First-principles data

When CoPdGe2Si2 in R3m is calculated with r2SCAN, the unit-cell parameter a is 3.954 Å and the length of lattice vector c is 20.13 Å.
When P$_\text{N}$ in Li$_2$UN$_2$ in P$\bar{3}$m1, No. 164 (1 of 18 replaced) is calculated with PBEsol, the unit-cell parameter a is 3.473 Å, the length of lattice vector c is 5.570 Å, the average nearest-neighbor distance at the 7-coordinate dopant site is 2.421 Å and the relative change in volume per atom is 3.047 %.
When K substituting for La (13-fold site) in Mg4La2RhAg in Amm2 (1 in 8) is calculated with r2SCAN, the unit-cell parameter a is 8.263 Å, the b is 4.506 Å, the length of lattice vector c is 10.52 Å, the average nearest-neighbor distance at the 13-coordinate dopant site is 3.488 Å and the relative change in volume per atom is 0.827 %.
When Ga$_\text{Zn}$ (site 2 of 3) in La$_2$Zn$_4$Al$_3$Si in C222, No. 21 (1 of 12 replaced) is calculated with r2SCAN, the unit-cell parameter a is 6.075 Å, the b is 6.106 Å, the length of lattice vector c is 10.57 Å, the average nearest-neighbor distance at the 4-coordinate dopant site is 2.592 Å and the relative change in volume per atom is 0.162 %.
We ran PBEsol on a vanadium-on-Cr substitution in CrCu$_7$ in Fm$\bar{3}$m, No. 225 (1 of 4 replaced) and found that its unit-cell parameter a is 7.216 Å, its average nearest-neighbor distance at the 12-coordinate dopant site is 2.550 Å and its relative change in volume per atom is 0.148 %.
When CaNi4Al8 in C2/m is calculated with r2SCAN, the unit-cell parameter a is 9.936 Å, the b is 8.558 Å and the length of lattice vector c is 5.049 Å.
We ran r2SCAN on Sn$_\text{As}$ (next to 1 Ga and 3 In) in In$_5$GaN$_4$As$_2$ in P1, No. 1 (1 of 4 replaced) and found that its unit-cell parameter a is 3.634 Å, its b is 6.215 Å, its length of lattice vector c is 10.14 Å, its average nearest-neighbor distance at the 4-coordinate dopant site is 2.646 Å and its relative change in volume per atom is 1.552 %.
When Au$_\text{Cd}$ in NiCd$_3$ in Pm$\bar{3}$m, No. 221 (dopant: Au, 8.33%) is calculated with PBEsol, the unit-cell parameter a is 4.080 Å, the average nearest-neighbor distance at the 12-coordinate dopant site is 2.871 Å and the relative change in volume per atom is -1.080 %.
When Mn$_\text{Sn}$ in Pd$_5$SnSe in P4/mmm, No. 123 (1 of 4 replaced) is calculated with r2SCAN, the unit-cell parameter a is 4.043 Å, the length of lattice vector c is 7.069 Å, the average nearest-neighbor distance at the 12-coordinate dopant site is 2.804 Å and the relative change in volume per atom is -1.100 %.
When Zn$_\text{Li}$ in LiCdPSe$_4$ in I$\bar{4}$, No. 82 (1 of 5 replaced) is calculated with r2SCAN, the unit-cell parameter a is 6.203 Å, the length of lattice vector c is 9.743 Å, the average nearest-neighbor distance at the 4-coordinate dopant site is 2.480 Å and the relative change in volume per atom is -1.604 %.
We ran r2SCAN on Si$_\text{P}$ in CuPS$_3$ in P4$_2$/mnm, No. 136 (1 of 8 replaced) and found that its unit-cell parameter a is 5.292 Å, its length of lattice vector c is 15.01 Å, its average nearest-neighbor distance at the 4-coordinate dopant site is 2.138 Å and its relative change in volume per atom is -0.322 %.
When Cs2InBiI6 in Fm-3m is calculated with HSE06, the unit-cell parameter a is 12.63 Å, the crystallographic density D$_x$ is 4.449 g/cc, the mean nearest-neighbour (NN) spacing is 3.369 Å and the mean separation ⟨d⟩ between cesium and its 12 closest neighbors is 4.468 Å.
We ran r2SCAN on In substituting for V in D022 VPt3 in I4/mmm (1 in 9) and found that its unit-cell parameter a is 3.880 Å, its length of lattice vector c is 7.916 Å, its average nearest-neighbor distance at the 12-coordinate dopant site is 2.826 Å and its relative change in volume per atom is 1.087 %.
When Ga$_3$AlAs$_4$ in P3m1, No. 156 is calculated with r2SCAN, the unit-cell parameter a is 4.000 Å and the length of lattice vector c is 13.17 Å.
We ran HSE06 on Br$_\text{Cl}$ (site 2 of 2) in rubidium chloride in R3m, No. 160 (1 of 14 replaced) and found that its unit-cell parameter a is 4.615 Å, its length of lattice vector c is 24.27 Å, its average nearest-neighbor distance at the 6-coordinate dopant site is 3.404 Å and its relative change in volume per atom is 1.091 %.
When Hf$_\text{Zr}$ (site 2 of 2) in Zr$_4$GaN$_2$S in P$\bar{6}$m2, No. 187 (1 of 16 replaced) is calculated with r2SCAN, the unit-cell parameter a is 3.324 Å, the length of lattice vector c is 12.95 Å, the average nearest-neighbor distance at the 3-coordinate dopant site is 2.215 Å and the relative change in volume per atom is -0.312 %.
When NiCu$_5$Al$_4$ in P3m1, No. 156 is calculated with PBEsol, the unit-cell parameter a is 2.656 Å and the length of lattice vector c is 21.16 Å.
We ran r2SCAN on iron in Fm$\bar{3}$m, No. 225 and found that its unit-cell parameter a is 10.23 Å. In the lab, Fe (Fm-3m) shows a = 3.59 Å (fcc, metastable fcc phase).
We ran r2SCAN on HgZn$_5$Te$_6$ in P$\bar{4}$m2, No. 115 and found that its unit-cell parameter a is 4.370 Å and its length of lattice vector c is 18.62 Å.
When Cr$_\text{Al}$ (6-fold site) in theta-alumina (1 of 12 replaced) is calculated with HSE06, the unit-cell parameter a is 11.85 Å, the b is 2.922 Å, the length of lattice vector c is 5.626 Å, the average nearest-neighbor distance at the 6-coordinate dopant site is 1.985 Å and the relative change in volume per atom is 1.213 %.
We ran r2SCAN on IrNi in I4$_1$/amd, No. 141 and found that its unit-cell parameter a is 3.638 Å, its length of lattice vector c is 7.510 Å, its crystallographic density D$_x$ is 16.77 g/cc, its mean nearest-neighbour (NN) spacing is 2.573 Å and its shortest nearest-neighbor distance is 2.573 Å.
When tetragonal yttrium niobate in I4$_1$/a, No. 88 is calculated with r2SCAN, the unit-cell parameter a is 5.199 Å, the length of lattice vector c is 10.98 Å, the crystallographic density D$_x$ is 5.502 g/cc, the mean nearest-neighbour (NN) spacing is 1.952 Å and the mean separation ⟨d⟩ between yttrium and its 8 closest neighbors is 2.357 Å. Experiment gives it a = 5.186, c = 11.075 Å (scheelite type) and a density of 5.7 g/cm³ (fergusonite, tetragonal, natural mineral).
When YPdGa2 in Cmcm is calculated with r2SCAN, the unit-cell parameter a is 4.402 Å, the b is 10.12 Å and the length of lattice vector c is 6.584 Å.
We ran PBEsol on Rb$_3$NaRu$_2$O$_8$ in P$\bar{3}$m1, No. 164 and found that its unit-cell parameter a is 6.043 Å and its length of lattice vector c is 7.891 Å.